First-principles data

R-3m Bi2Se3(0001) on R3m InSe(0001)
functional: r²SCAN+rVV10 with HSE06 band edges
valence band offset ΔE_v (positive if lower in InSe): -0.101 eV
conduction band offset ΔE_c (positive if lower in InSe): -1.00 eV

Cu (001) bonded to MgO (110)
functional: r²SCAN+rVV10
remark: this method failed a lab check: a work of adhesion's change between two substrates
separation work: 1.83 J m-2
work of adhesion (capped at twice the metal surface energy): 1.83 J m-2
Young's contact angle: 95.4 deg
experiment: Cu on MgO: work of adhesion = 1.92 J/m² ((100) face, 298 K, solid 7 ML Cu film, roughness factor taken as 1.14, adsorption calorimetry)

Fm-3m SnTe(110) on I-42d CuGaS2(110)
functional: r²SCAN+rVV10 with HSE06 band edges
valence band offset ΔE_v (positive if lower in CuGaS2): 1.12 eV
conduction band offset ΔE_c (positive if lower in CuGaS2): -0.805 eV

HfSe2 (0001) on trigonal La2O3 (0001), lattice match 2
functional: r²SCAN+rVV10
ideal work of separation (W_sep): 0.311 J m-2
minimum interfacial distance: 3.05 Å
interface dipole (ID): 0.0201 eV

CdAs2 (110) on SnTe (100), lattice match 2
functional: r²SCAN+rVV10
ideal work of separation (W_sep): 0.776 J m-2
minimum interfacial distance: 2.81 Å
interface dipole (ID): -0.466 eV

Cu (110)/CaNb2O6 (010) Schottky contact, lattice match 2
functional: r²SCAN+rVV10 with HSE06 band edges
remark: this method failed a lab check: a barrier's change between two metals on one substrate
Schottky barrier Φ_n: 1.16 eV
Schottky barrier Φ_p: 4.12 eV

monolayer In2Se3-tet stacked on monolayer CdI2
functional: r²SCAN+rVV10 with HSE06 band edges
conduction band offset ΔE_c (positive if lower in CdI2): -0.445 eV

WSi2 (001)/Pb2OClF (010) Schottky contact
functional: r²SCAN+rVV10 with HSE06 band edges
remark: this method failed a lab check: a barrier's change between two metals on one substrate
Schottky barrier Φ_n: 0.799 eV
Schottky barrier Φ_p: 2.54 eV

monolayer BiOCl on Y(0001)
functional: r²SCAN+rVV10
remark: the sheet didn't stay whole
unrelaxed work of separation W_sep: 5.31 J m-2
interface distance d: 1.78 Å
WF of the contact: 3.29 eV
vacuum level shift on adding the 2D layer: 2.03 eV

BaSnO3 (100) covered by cubic PbTiO3 (110), lattice match 4
functional: r²SCAN+rVV10 with HSE06 band edges
valence band offset ΔE_v (positive if lower in BaSnO3): 0.759 eV
conduction band offset ΔE_c (positive if lower in BaSnO3): 0.882 eV

WC/AlGaAs2 (001) contact
functional: DFT (r2SCAN)
γ_int: 2.48 J m-2

RuSi2 (space group Cmce)
functional: DFT (r2SCAN)
minimum coincidence cell area A_min on Si(001) (misfit ≤ 2%): 133 Å²
epitaxial strain on Si(001) (best simple match): 5.8 %

BaF2 (110) covered by RbHoSe2 (10-14), lattice match 2
functional: r²SCAN+rVV10 with HSE06 band edges
remark: 4f levels left out
valence band offset ΔE_v (positive if lower in BaF2): 5.11 eV
conduction band offset ΔE_c (positive if lower in BaF2): -1.16 eV

amorphous Sr0.6Y0.4O1.2/4H-SiC interface
functional: r²SCAN with hybrid band edges
remark: a learned potential made the glass
hole tunneling barrier: 2.13 eV

CaO (100) covered by ScAlO3 (100)
functional: r²SCAN+rVV10 with HSE06 band edges
valence band offset ΔE_v (positive if lower in CaO): -1.30 eV
conduction band offset ΔE_c (positive if lower in CaO): -0.0721 eV

BeO (10-10) covered by Mg2Si (111)
functional: r²SCAN+rVV10 with HSE06 band edges
valence band offset ΔE_v (positive if lower in BeO): 5.34 eV
conduction band offset ΔE_c (positive if lower in BeO): -3.72 eV

Pnma SrRuO3(100) on P63/m Si3N4(10-10)
functional: r²SCAN+rVV10
remark: this method failed a lab check: work of separation
ideal work of separation (W_sep): 2.12 J m-2

Nb (110) on ScTaO4 (010)
functional: r²SCAN+rVV10
minimum interfacial distance: 2.19 Å
interface dipole (ID): 0.971 eV

SrSn2As2 (0001) on InSe (0001) [P63/mmc]
functional: r²SCAN+rVV10
minimum interfacial distance: 3.81 Å
interface dipole (ID): -0.502 eV

AlB2-type YSi2 (10-10) on Sc2Te3 (001)
functional: r²SCAN+rVV10
minimum interfacial distance: 2.79 Å
interface dipole (ID): -0.224 eV

Na (100)/Rb2CaH4 (001) Schottky contact
functional: r²SCAN+rVV10 with HSE06 band edges
remark: this method failed a lab check: a barrier's change between two metals on one substrate
Schottky barrier Φ_n: 0.912 eV
Schottky barrier Φ_p: 3.51 eV

monolayer α-In2Se3 (tetrahedral In down) on NiSi2(111)
functional: r²SCAN+rVV10 with HSE06 band edges
remark: this method failed a lab check: a barrier's change between two contacts, against spectra
Schottky barrier Φ_n: 0.558 eV
Schottky barrier Φ_p: 0.980 eV

ScAlN2 (010) [wurtzite (10-10)] covered by Si2CN4 (100), lattice match 2
functional: r²SCAN+rVV10 with HSE06 band edges
valence band offset ΔE_v (positive if lower in ScAlN2): -0.547 eV
conduction band offset ΔE_c (positive if lower in ScAlN2): 1.01 eV

SrF2 (110) on PbZrO3 (100), lattice match 2
functional: r²SCAN+rVV10
ideal work of separation (W_sep): 0.694 J m-2
minimum interfacial distance: 2.23 Å
interface dipole (ID): -0.956 eV

W (110) bonded to Hf-ended SrHfO3 (010)
functional: r²SCAN+rVV10
interface spacing: 2.15 Å

VN (100) on Ba2SnO4 (001)
functional: r²SCAN+rVV10
remark: this method failed a lab check: work of separation
ideal work of separation (W_sep): 0.834 J m-2

monolayer In2Se3-oct stacked on monolayer GeSe
functional: r²SCAN+rVV10
remark: unreliable, as it has next to no gap
binding energy E_b: 18.0 meV/Å^2
interlayer separation: 3.30 Å
interfacial dipole shift: 0.639 eV

Al0.1875Ga0.8125N/Al0.4375Ga0.5625N interface (substrate: Al0.1875Ga0.8125N(0001))
functional: HSE06 with spin–orbit coupling
remark: this method failed a lab check: barrier for holes
valence band offset ΔE_v (positive if lower in Al0.4375Ga0.5625N): 0.188 eV

I41/a SrWO4(101) on P63/mmc InSe(0001)
functional: r²SCAN+rVV10
ideal work of separation (W_sep): 0.296 J m-2
minimum interfacial distance: 3.07 Å
interface dipole (ID): -0.287 eV

MoSe2 (0001) covered by ZrSe2 (0001)
functional: r²SCAN+rVV10 with HSE06 band edges
valence band offset ΔE_v (positive if lower in MoSe2): -0.420 eV
conduction band offset ΔE_c (positive if lower in MoSe2): -0.976 eV

YFeO3 (100) on Si (110)
functional: r²SCAN+rVV10
ideal work of separation (W_sep): 2.59 J m-2
minimum interfacial distance: 1.68 Å
interface dipole (ID): -0.808 eV

NbPd3 (101) on BaAu2P4 (001)
functional: r²SCAN+rVV10
minimum interfacial distance: 2.30 Å